crystal; case; method; remark; result
AlCl3 on clean monoclinic ZrO2(-111); adsorbed as the whole molecule, 0.75 per square nanometre; HSE06-D3//r2SCAN+rVV10; "not checked against measurements; at best metastable, as a reacted form is lower in r2SCAN+rVV10"; energy of adsorption from half an isolated Al2Cl6 molecule -3.02 eV
AlMe3 adsorbed on fluorinated α-Al2O3(0001), with 15.3 bridging F per nm²; adsorbed as the whole molecule, 0.73 per square nanometre; r2SCAN+rVV10; not checked against measurements; ΔE_ads relative to ½ Al2(CH3)6(g) 0.16 eV
AlCl3/r-TiO2(110) (clean); adsorbed as the whole molecule, 0.87 per square nanometre; RPBE-D3//r2SCAN+rVV10; "not checked against measurements; depends on the slab's thickness"; energy of adsorption from half an isolated Al2Cl6 molecule -1.44 eV
AlMe3 adsorbed on bare zinc-blende ZnS(110); adsorbed as the whole molecule, 0.82 per square nanometre; HSE06-D3//r2SCAN+rVV10; the same calculation in r2SCAN+rVV10 missed its lab check; ΔE_ads relative to ½ Al2(CH3)6(g) -0.78 eV
AlCl3 adsorbed on Si(111), with one Cl on each top Si atom; coverage 0.87 per nm², intact; r2SCAN+rVV10; not checked against measurements; energy of adsorption from half an isolated Al2Cl6 molecule 0.36 eV
atomic C on the Si-terminated tetragonal WSi2(112) surface; 1.2 C atoms/nm², most stable site; RPBE on rescaled rev-vdW-DF2 geometries; the same calculation in rev-vdW-DF2 missed its lab check on pure metals; C adsorption energy relative to gas-phase CH4 − 2 H2 (negative = exothermic) 2.44 eV
one HCl molecule on free-standing monolayer h-BN with a triangular nine-atom hole (six B and three N) whose 9 rim atoms each carry one H; -; HSE06-D3(BJ) on r2SCAN+rVV10 geometries; "r2SCAN+rVV10 missed its lab check on the few such cases measured; the molecule can also react with the sheet"; adsorption energy E_ads in the physisorbed state (negative when bound) -0.440 eV
AlMe2Cl adsorbed on AlN(10-10), with one NH2 on each top Al and one H on each top N; adsorbed as the whole molecule, 1.08 per square nanometre; rev-vdW-DF2//r2SCAN+rVV10; not checked against measurements; adsorption energy referenced to half a gas-phase [AlMe2Cl]2 molecule -0.94 eV
nitrogen atom adsorbed on the (111) surface of iridium; nitrogen in the energetically favored site, area density 1.7 nm⁻²; RPBE on rescaled rev-vdW-DF2 geometries; the same calculation in rev-vdW-DF2 missed its lab check on pure metals; adsorption energy of N relative to gas-phase NH3 − 3/2 H2 (negative = exothermic) 0.90 eV
AlMe3 adsorbed on fluorinated MgO(111), with 13.1 bridging F per nm²; adsorbed as the whole molecule, 1.09 per square nanometre; HSE06-D3//r2SCAN+rVV10; not checked against measurements; ΔE_ads relative to ½ Al2(CH3)6(g) -0.11 eV
clean GaN(000-1)-2×2 with Ga adatoms; reaction InCH3(g) → InCH3* (adsorption of a growth species), 1.05 nm² cell; rev-vdW-DF2//r2SCAN+rVV10; "not checked against measurements; a bond of the slab itself opens"; reaction energy for adsorption (negative if exothermic) -2.60 eV
InN(10-10) surface without adsorbates; reaction GaCH3(g) → GaCH3* (adsorption of a growth species), surface supercell of 1.61 nm²; HSE06-D3(BJ)//r2SCAN+rVV10; not checked against measurements; reaction energy for adsorption (negative if exothermic) -3.02 eV